1. polar orthorhombic (Pca21) Hf0.5Zr0.5O2 with Yb on 6.25% of the cation sites and compensating vacancies on 1.56% of the O sites, zero external stress, single Hf15Zr15Yb2O63 SQS cell, lowest-lying free (unconstrained) switching path found, 32-f.u. cell: HSE06 on r2SCAN+rVV10 geometries (remark: 4f levels left out) theoretical energy band gap (at the transition state) 5.41 eV
2. a (001) superlattice of rutile TiO2 and SiO2, 2 and 1 cation planes in turn, stress-free, space group P21/c: DD-PBE0 on r2SCAN+rVV10 geometries (remark: not checked against measurements) theoretical energy band gap 2.89 eV
3. Pca2₁ ZrO2 with Ge on 6.25% of cation sites, the dopants filling neighbouring cation planes one after another along b, stress-free Zr30Ge2O64 supercell, lowest-barrier unconstrained polarization reversal pathway found in 32 f.u.: HSE06 on r2SCAN+rVV10 geometries theoretical energy band gap (at the transition state) 5.56 eV
4. antipolar orthorhombic Hf0.5Zr0.5O2 (Pbca) with 3.12 cat.% La, 3.12 cat.% Al and charge-compensating oxygen vacancies (1.56% of O sites), σ = 0, single SQS configuration, Hf15Zr15LaAlO63: HSE06 on r2SCAN+rVV10 geometries (remark: not checked against measurements) theoretical energy band gap (counting any defect levels) 5.33 eV
5. wurtzite Al0.67Sc0.33N with 8.33% La on the cation sublattice, (0001) film, -2% epitaxial strain, one Al28Sc16La4N48 SQS supercell: HSE06 on r2SCAN+rVV10 geometries (remark: this method missed its lab check) theoretical energy band gap (counting any defect levels) 3.87 eV
6. single-layer SnS with the SnS structure, ε_biaxial = -1%, optimised from a polar initial guess: HSE06 on r2SCAN+rVV10 geometries (remark: not checked against measurements) theoretical energy band gap 2.12 eV
7. wurtzite GaN with 16.7% Gd on the cation sublattice, (0001) film, +1% epitaxial strain, one Ga40Gd8N48 SQS supercell: r2SCAN+rVV10 (remark: the same calculation in HSE06 missed its lab check; 4f levels left out) theoretical energy band gap (counting any defect levels) 2.14 eV
8. antipolar orthorhombic (Pbca) ZrO2 with Ga on 6.25% of the cation sites, Sc on 6.25% of the cation sites and compensating vacancies on 3.12% of the O sites, stress-free, one quasi-random Zr28Ga2Sc2O62 cell: PBEsol (remark: not checked against measurements) theoretical energy band gap (counting any defect levels) 3.61 eV
9. 3L WS2 (AbA/BcB/AbA), stacking listed bottom to top, anions in uppercase: rev-vdW-DF2 with spin-orbit coupling (remark: not checked against measurements) theoretical energy band gap 1.08 eV
10. wurtzite Al0.83Sc0.17N with Gd on 2.08% of the cation sites, stress-free, one quasi-random Al39Sc8GdN48 cell, lowest unconstrained path found for polarization reversal in 48 formula units: HSE06 on r2SCAN+rVV10 geometries (remark: 4f levels left out) theoretical energy band gap (at the transition state) 4.35 eV
11. layered hexagonal AlN with buckling suppressed by constraint, lattice-matched in plane to wurtzite (0001), biaxially strained by 0%: HSE06 on r2SCAN+rVV10 geometries (remark: this method missed its lab check) theoretical energy band gap 5.02 eV
12. wurtzite GaN with Lu on 8.33% of the cation sites, (0001) film at +1% biaxial strain, one quasi-random Ga44Lu4N48 cell: HSE06 on r2SCAN+rVV10 geometries (remark: this method missed its lab check) theoretical energy band gap (counting any defect levels) 3.11 eV